DFT results

niobium gallium carbide MAX phase in P6_3/mmc (+1.5% (0001) biaxial strain, out-of-plane dimension fixed) was studied in MACE-MPA-0 (machine-learned potential), where its frequency of the lowest Γ-point optical mode (negative values denote imaginary frequencies) equals 78.52 cm^-1.